{"compound": "Ag1 Np1 S4 Y1", "space_group": "No. 74", "method": "r2SCAN+rVV10", "calculated energy band gap [eV]": 1.1}
{"compound": "Ba1 Np1 O6 Pr1", "space_group": "No. 163", "method": "HSE06 hybrid DFT", "remark": "4f levels left out", "calculated energy band gap [eV]": 3.2}